DFT results

SiB3 (silicon triboride) (space group Imma, #74), As replacing Si (As_Si); the study of a defect (r2SCAN, against HSE06's band edges); defect's formation energy in mid-gap, under the growth that favours it: 0.74 eV
Rh6CaSiAs3(10-10) (space group P-6m2, #187); RPA, on RPBE's structures; adsorption energy of CO in the RPA: -1.95 eV
ordered Mg0.5Zn0.5Se (space group P-4m2, #115); r2SCAN+rVV10; formation energy: -1.12 eV/atom
Cu2Mg2Ca3P4 (space group P-3m1, #164), interstitial Co atom (Co_i); r2SCAN, against HSE06's band edges; defect's donor level, below the conduction-band bottom: 0.35 eV; defect's acceptor level, above the valence-band top: 0.76 eV; defect's deepest level, from the nearer band edge: 0.35 eV
ordered ZnSn0.5Ge0.5N2 (space group Pc, #7); HSE06; theoretical least direct gap: 2.18 eV
ordered Sb2Te2.5Se0.5(100) (space group Cm, #8); r2SCAN+rVV10; surface energy: 0.17 J/m2
Mn3Lu2Sb3O14 (space group C2/m, #12); r2SCAN+U (remark: the magnetic order is undecided); largest atomic moment: 4.32 μB; magnetisation: 0.18 T; lead of parallel spins over the best other order: -1 meV per magnetic atom
tetragonal WSi2 (space group I4/mmm), (110) surface; the study of adsorption in HSE06 (starting from r2SCAN's structures); adsorption energy of O by HSE06: -0.661 eV
Pd3CdS4 (space group P42/m, #84), neutral vacant Pd site (Va_Pd); r2SCAN+rVV10; change of the net moment by a vacancy: 0.00 μB
In7GaP8 (space group F-43m); r2SCAN+rVV10; shear modulus: 36 GPa; Young's modulus: 92 GPa
InAgSeS(010) (space group Cc, #9); r2SCAN+rVV10; surface energy: 0.50 J/m2
Ge6Sb3Te12F (space group Cm, #8), treated as non-magnetic; r2SCAN+rVV10; volume: 29.7 Å³/atom
SnGe2Sb3 (space group C2/m); optB86b-vdW; theoretical band gap: 0.00 eV
Zr2Hf2O(111) (space group P4/mmm, #123); r2SCAN; surface energy: 1.88 J/m2
InHg2AgTe4(102) (space group I-4, #82); r2SCAN+rVV10; surface energy: 0.33 J/m2
W8TiBa7O32 (space group I-4, #82); B3LYP; formation energy: -2.83 eV/atom
Ta2Ga3Al3 (space group P-4m2), face: (0 0 1), rich: Ga; r2SCAN; surface energy of the lowest termination of (001) at the Ga-rich limit: 1.17 J/m²
InZn5La2 (space group Amm2, #38); r2SCAN; bulk modulus: 66 GPa
In5Te (space group Cm); r2SCAN+rVV10; formation energy: -0.08 eV/atom
trechmannite (AgAsS2); r2SCAN+rVV10; shear modulus: 16 GPa; Young's modulus: 41 GPa
Sn15Be16AgAs32 (space group P-4, #81); r2SCAN; density: 5.20 g/cm³; energy above competing phases: 33 meV/atom; cohesive energy: 3.41 eV/atom; states at Fermi level: 0.16 per eV per atom
ordered Ta0.5Nb2.5C2 (space group C2/m, #12); r2SCAN; volume: 13.0 Å³/atom
BeGeAsP (space group Cc, #9), Ga replacing Be (Ga_Be); a hydrogen-like model (on r2SCAN's band mass) (remark: a hydrogen-like estimate); defect's donor level by HSE06, below the conduction-band bottom: 0.04 eV; defect's deepest level by HSE06, from the nearer band edge: 0.04 eV
beta-hafnium nitride chloride; r2SCAN+D4; bulk modulus: 51 GPa
GaAuTe(100) (space group P21/c, #14); r2SCAN; surface energy: 0.42 J/m2
Ga3Ti10Sb3(11-22) (space group P-62m, #189); r2SCAN; surface energy: 1.66 J/m2
SnMg3Cs2P4 (space group Ibam, #72); r2SCAN+rVV10; bulk modulus: 29 GPa
Cu2SiTe2Se (space group Imm2, #44); r2SCAN+rVV10; density: 5.68 g/cm³; energy above competing phases: 65 meV/atom; cohesive energy: 3.61 eV/atom; states at Fermi level: 0.15 per eV per atom
SnCdAsP (space group Cc, #9); the study of doping limits (r2SCAN+rVV10, against HSE06's band edges); n-type doping limit below the conduction-band bottom: -0.52 eV; p-type doping limit above the valence-band top: 0.02 eV; lower doping limit: -0.52 eV
InBF4 (indium(I) tetrafluoroborate) (space group Pnma, #62), (211) surface plane; r2SCAN+rVV10 (remark: perhaps lowered by a distortion); surface energy: 0.17 J/m2
Zn3Ni2Gd (space group P6/mmm, #191); r2SCAN; bulk modulus: 116 GPa
Sc2CBi (space group P63/mmc, #194); r2SCAN+rVV10; elongation of the equilibrium shape: 1.16; flatness of the equilibrium shape: 1; mean surface energy of the equilibrium shape: 1.30 J/m²; formation energy of a 5 nm particle: -0.612 eV per atom